HfTi3Si2Ge2 (space group Pm, monoclinic) by PBEsol -> shortest distance from Ti to its first shell of neighbours 2.550 Å, longest distance from Ti to its first shell of neighbours 2.923 Å
hafnium titanate (space group I41md, tetragonal), +2.25% biaxial strain in the (001) plane, other dimensions held by PBEsol (remark: doubtful) -> shortest distance from Ti to its first shell of neighbours 1.962 Å
Ti3Te4 (space group C2/m, monoclinic) by PBE -> shortest distance from Ti to its first shell of neighbours 2.718 Å, longest distance from Ti to its first shell of neighbours 3.428 Å
HfTi3O8 (space group C2/m, monoclinic) by PBE -> shortest distance from Ti to its first shell of neighbours 1.951 Å, longest distance from Ti to its first shell of neighbours 2.043 Å
TiIrSi2 (space group P21/m) by PBEsol -> shortest distance from Ti to its first shell of neighbours 2.430 Å, longest distance from Ti to its first shell of neighbours 2.655 Å
Ti8Si5Ge3 (space group Pm) by PBE -> shortest distance from Ti to its first shell of neighbours 2.571 Å, longest distance from Ti to its first shell of neighbours 3.104 Å
strontium titanium trioxide (space group P4mm, tetragonal), at 6 GPa by PBEsol (remark: doubtful) -> shortest distance from Ti to its first shell of neighbours 1.924 Å
TiO2(B) (space group C2/m) by PBE -> shortest distance from Ti to its first shell of neighbours 1.777 Å, longest distance from Ti to its first shell of neighbours 2.161 Å
Ti2NiAl5 (space group P2, monoclinic) by PBEsol -> shortest distance from Ti to its first shell of neighbours 2.655 Å, longest distance from Ti to its first shell of neighbours 2.880 Å
Zr2Ti3N5 (space group C2/m, monoclinic) by PBE -> shortest distance from Ti to its first shell of neighbours 2.116 Å, longest distance from Ti to its first shell of neighbours 2.229 Å
ZrTi3N4 (space group C2/m, monoclinic) by PBE -> shortest distance from Ti to its first shell of neighbours 2.078 Å, longest distance from Ti to its first shell of neighbours 2.239 Å
Ca2Ti2MnO8 (space group C2/m) by PBEsol -> shortest distance from Ti to its first shell of neighbours 1.897 Å, longest distance from Ti to its first shell of neighbours 2.080 Å
NaTiSi2O6 pyroxene (space group C2/c, monoclinic) by PBE -> shortest distance from Ti to its first shell of neighbours 1.994 Å, longest distance from Ti to its first shell of neighbours 2.128 Å
ZrTiNb4N6 (space group C2, monoclinic) by r2SCAN -> shortest distance from Ti to its first shell of neighbours 2.125 Å, longest distance from Ti to its first shell of neighbours 2.158 Å
Zr4Ti3N7 (space group C2/m, monoclinic) by PBEsol -> shortest distance from Ti to its first shell of neighbours 2.114 Å, longest distance from Ti to its first shell of neighbours 2.230 Å
ThTi2O6 (space group C2/c) by r2SCAN -> shortest distance from Ti to its first shell of neighbours 1.863 Å, longest distance from Ti to its first shell of neighbours 2.019 Å
Pb3Ti2SnO9 (space group Pm, monoclinic) by r2SCAN -> shortest distance from Ti to its first shell of neighbours 1.786 Å, longest distance from Ti to its first shell of neighbours 2.262 Å
Ti4NbN5 (space group C2/m) by r2SCAN -> shortest distance from Ti to its first shell of neighbours 2.092 Å, longest distance from Ti to its first shell of neighbours 2.142 Å